Computed values

crystal; system; method; remark; thermochemical threshold energy at 0 K [eV]
gas-phase ion-pair formation e⁻ + NsBu2 → CH3CH2CHNCH(CH3)CH2CH3⁺ + CH3⁻ + e⁻; parent molecule: di-sec-butylaminyl radical; PBE0-D3(BJ)//ωB97X-D3(BJ); not checked against measurements; 9.13
gas-phase dissociative ionization e⁻ + AlCpH2 → AlCpH + H⁺ + 2 e⁻; -; r2SCAN-D4//ωB97X-D3(BJ); not checked against measurements; 16.78
gas-phase dissociative electron attachment e⁻ + Si(NEt2)(OMe)2 → Si(NEt2)(OMe) + OCH3⁻; -; PBE0-D3(BJ)//ωB97X-D3(BJ); not checked against measurements; 1.33
gas-phase dissociative electron attachment e⁻ + SiMe(OH) → Si(OH)⁻ + CH3; -; ωB97M-V//ωB97X-D3(BJ); not checked against measurements; 2.92
electron-impact cracking of AlCl(SH) gas to Al(SH)⁺ + Cl + 2e⁻; -; r2SCAN-D4//ωB97X-D3(BJ); not checked against measurements; 11.97
gas-phase dissociative electron attachment e⁻ + SiMe2Br → SiMeBr + CH3⁻; -; B2GP-PLYP-D3(BJ)//ωB97X-D3(BJ); not checked against measurements; 2.45
gas-phase DEA reaction CFClBrI + e⁻ → CClBrI⁻ + F; -; CCSD(T)//ωB97X-D3(BJ); not checked against measurements; 2.03
the gas-phase ion-pair formation e⁻ + W(C2H4)(CO)5 → W(CO)5⁻ + C2H4⁺ + e⁻; -; r2SCAN-D4//ωB97X-D3(BJ); not checked against measurements; 9.22
gas-phase ion-pair formation e⁻ + GaMe2(tBu) → GaMe2⁻ + tBu⁺ + e⁻; -; r2SCAN-D4//ωB97X-D3(BJ); not checked against measurements; 8.31
loss of F⁻ from C2F3Cl on gas-phase electron attachment to leave neutral CFClCF; parent molecule: chlorotrifluoroethylene; CCSD(T)//ωB97X-D3(BJ); not checked against measurements; 2.06
gas-phase dissociative ionization e⁻ + SiMeF → SiF + CH3⁺ + 2 e⁻; -; B2GP-PLYP-D3(BJ)//ωB97X-D3(BJ); not checked against measurements; 12.90
electron-impact ion-pair formation from gas-phase ZrCl4(NH3) giving ZrCl3(NH3)⁺ and Cl⁻; -; r2SCAN-D4//ωB97X-D3(BJ); not checked against measurements; 7.41
gas-phase dissociative ionization e⁻ + Si(GeH3)(OMe)3 → Si(GeH3)(OMe)2 + OCH3⁺ (rearranged) + 2 e⁻; -; r2SCAN-D4//ωB97X-D3(BJ); not checked against measurements; 12.15
electron-induced ionization and fragmentation of an isolated SF4Cl molecule into a weakly bound SF3Cl⁺ complex and atomic fluorine (2 outgoing electrons); -; PBE0-D3(BJ)//ωB97X-D3(BJ); not checked against measurements; 12.40
the gas-phase dissociative electron attachment e⁻ + CFBr3 → CFBr2 + Br⁻; -; B2GP-PLYP-D3(BJ)//ωB97X-D3(BJ); not checked against measurements; -0.78
the gas-phase ion-pair formation e⁻ + MgS → Mg⁺ + S⁻ + e⁻; -; B2GP-PLYP-D3(BJ)//ωB97X-D3(BJ); not checked against measurements; 7.62